## CdGe$_2$I$_6$ in P-31m, #162
r2SCAN+D4 results
mass per unit volume: 5.16 g/cm3
formation energy ΔE$_{cp}$ relative to the most competing phases: 4 meV per atom

## ZnBeS$_2$ in Pna2$_1$, #33, Li$_{Be}$
the study of a defect (r2SCAN, against HSE06's band edges, with one trapped carrier's self-interaction removed) results
defect formation energy at mid-gap under the most favorable growth conditions: -0.40 eV

## Y$_2$Ir$_2$Cd in Immm, #71, (112) surface
r²SCAN results
surface formation energy: 1.22 J/m^2

## CAN-structured AlPO$_4$ molecular sieve under 6 bar at 480 K, 10% SF$_6$/N$_2$ feed gas
Our DFT code (rVV10) results
sorption selectivity: 576

## ZrO2: monoclinic ZrO2 with 1 Cl, 1 Nb and 1 O added, and 1 Zr removed, structure 04bbca
Our DFT code (PBEsol) results
E$_{rel}$ (start = 0): 0.67 eV

## LaCo$_2$B$_2$C in I4/mmm, #139
r²SCAN results
enthalpy of formation: -0.29 eV per atom

## Ca2CuGaC6 in P-6m2
r²SCAN results
net magnetization: 0.00 μ_B/atom

## LaTh$_2$SbO$_4$ in P4/mmm, #123
r²SCAN results
enthalpy of formation: -3.43 eV per atom

## BaSr$_2$TiO$_5$ in P4/mmm, #123
GGA-PBEsol results
calculated band-gap energy: 1.34 eV

## NdTmS3 in Cmcm
HSE06 results
remark: 4f levels left out
calculated direct gap E$_g$^dir: 1.89 eV

## MoSe$_2$ with Nb impurities at 10^20.7 cm⁻³, grown at 900 °C under conditions corresponding to 0.65 on a scale from anion-poor (0) to anion-rich (1)
VASP (PBEsol) results
remark: an upper limit
log₁₀ of the charge carried by compensating defects in e per cm³: 12

## Li$_4$Lu$_5$Po$_6$Te$_4$ in P-3m1, #164, (0001) surface
r2SCAN+rVV10 results
surface formation energy: 0.16 J/m^2

## Ca$_2$LaPtGe$_2$ in Pnma, #62, (101) surface
r²SCAN results
WF: 2.36 eV

## CsLa$_2$Au$_3$Ge$_3$ in P-6m2, #187, (0001) surface, same orientation, cut at a different position
GGA-PBE results
surface formation energy: 0.46 J/m^2

## LuHfCo$_2$ in Fm-3m, #225, (110) surface
r²SCAN results
surface formation energy: 1.94 J/m^2

## NaSrPd$_4$ in Cmmm, #65
r²SCAN results
net magnetization: 0.00 μ_B/atom